First-principles data

Within PBEsol, h-BN-like ZnS with 25% Ca substitution on the cation sublattice, layers constrained to be planar (relaxed lattice parameters and positions (zero stress), one Zn$_{36}$Ca$_{12}$S$_{48}$ SQS, no configurational averaging) (remark: not checked against measurements) is found to have a relative energy with respect to the wurtzite phase of 191.1 meV per formula unit. Within r2SCAN ΔSCF on r2SCAN+rVV10 geometries, a C atom (bonded to 3 F and C; one of 2 alike) of intact adsorbed hexafluoroacetylacetone (enol) on bare (110) face of In$_{0.5}$Ga$_{0.5}$As (0.69 nm⁻² coverage) (remark: not checked against measurements; the alloy is an ordered stand-in) is found to have an initial-state part of the C 1s shift (relative to C bonded to 3 F and C in gaseous Hhfac, a mean over 2 such atoms) of -0.57 eV. An O atom (bonded to 2 Ga and 1 Zn; 3.94 Å from the defect) at interstitial H (charge +1; as a hydroxyl; nearest metals Ga at 2.3 Å, Zn at 2.6 Å, Zn at 2.6 Å, Ga at 3.1 Å and Zn at 3.1 Å) in amorphous Ga-Zn oxide (Ga:Zn = 2:1) was studied in r²SCAN (remark: such values missed their lab check; a learned potential made the glass), where its NQCC C_Q for ¹⁷O equals -4.45 MHz and its asymmetry parameter η of the electric field gradient tensor equals 0.70. MeOH adsorbed on bare amorphous Al2O3 (intact molecule, surface coverage 0.90 nm^-2) was studied in r2SCAN+rVV10 (remark: not checked against measurements; one small patch, and a learned potential made the glass; at best metastable, as a reacted form is lower in r2SCAN+rVV10), where its adsorption energy (negative if bound) equals -1.51 eV. Within ωB97M-V/C-PCM//B3LYP-D4 with no outer waters and a literature proton hydration energy, the H⁺-releasing reaction of aqueous [Ce(C$_3$H$_2$O$_4$)$_2$(H$_2$O)$_4$]⁻ to [Ce(C$_3$H$_2$O$_4$)$_2$(OH)(H$_2$O)$_2$]²⁻ + H$_2$O + H⁺ (ligand, in any protonation state: malonate) (remark: the same calculation in ωB97M-V/SMD missed its lab check) is found to have a −log K$_a$ at 25 °C of 10.5. Substitutional Ti on the C site in zinc-blende SiC (q = +1, S = 1/2, Ti displaced into an interstitial-vacancy-like configuration, without electron-phonon scattering) was studied in HSE06 (partly with r2SCAN force constants) + T-matrix and Boltzmann transport (remark: the same calculation in r2SCAN missed its lab check on dopants that give free carriers; the defect's scattering is probably a little low; leaves out scattering by the defect's spin or reorientation; may not be converged in the phonon mesh; from a small supercell, whose images affect the defect strongly), where its phonon thermal conductivity at 300 K and a defect density of 1 × 10¹⁷ cm⁻³ equals 538 W/m-K, its κ$_L$ at 300 K with 1 × 10¹⁸ defects/cm³ equals 510 W/m-K, its phonon thermal conductivity at 300 K and a defect density of 1 × 10¹⁹ cm⁻³ equals 379 W/m-K and its phononic thermal conductivity at 300 K with 1 × 10²⁰ defects per cubic centimeter equals 191 W/m-K. The reaction AlCH3(g) + H* → AlH(CH3)* (insertion in a surface bond) at a surface Al atom on H-covered AlN(0001) (H on three top atoms in four, 1.00 nm² cell) was studied in r2SCAN+rVV10, where its length of the newly formed Al-Al bond in the product equals 2.56 angstrom and its new Al-H bond length in the product equals 1.58 angstrom. An O atom (neighbours In at 2.01 Å (which has 5 O), In at 2.05 Å (6 O), In at 2.24 Å (5 O); 3.49 Å from the defect) at an O vacancy holding one H (charge -1; as H on metal; the missing O was bonded to 3 In; nearest metals In at 2.0 Å, In at 2.1 Å, In at 2.3 Å, In at 3.1 Å and In at 3.3 Å) in a-In–Ga–Zn–O with cation ratio In:Ga:Zn = 4:1:1 was studied in r²SCAN (remark: not checked against measurements; a learned potential made the glass; metals trap two of the electrons, and in HSE06 such forms are almost never as stable as charge +1; includes a lasting rearrangement of the glass; without the cell's charged background, about 0.2 eV higher per unit of positive charge; with the core hole its sign may differ), where its O 1s binding energy shift without final-state effects, relative to the O average in the defect-free film equals -0.89 eV and its initial-state O 1s core-level shift (CLS) from the same atom's binding energy in the pristine structure equals -0.80 eV.